Simulation summary

| Compound | Space group | Case | Method | Remark | Log10 of the solubility in N atoms per host atom (100 °C) | Log10 of the solubility in N atoms per host atom (400 °C) |
|---|---|---|---|---|---|---|
| cubic RuTi | Pm-3m | N interstitial, 1 bar N2 atmosphere, in the absence of compound formation | PBEsol on rescaled r2SCAN geometries | not checked against measurements; beyond the dilute limit, so only a formal value | 1.0 | -1.3 |